Ti4WCo3 (P4/mmm) was studied in r2SCAN, where its magnetization equals 0.22 T and its degree of spin polarisation at the Fermi energy equals 37 %. Within r2SCAN, Y4Co3Ga (Pmm2) is found to have a magnetization of 0.036 T and a degree of spin polarisation at the Fermi energy of -47 %.